DFT results

We ran r2SCAN+rVV10 on the etch step F2(g) → F (on a further Si) + F (on its neighbour Si and a further Si), with the surface's Si-Si parted (the first reaction of F2 near the Si-Si back bond of (*Si)2SiF2; once the site has reacted with 1 F2) on Si(111) capped by a monolayer of F, one on each topmost Si (lateral cell area of 1.15 nm²) (remark: an adsorbed atom starts beneath the surface) and found that its F···F separation in the transition state, a bond that is broken is 1.45 angstrom and its lower bound for the TS imaginary mode (magnitude) is 74 cm^-1.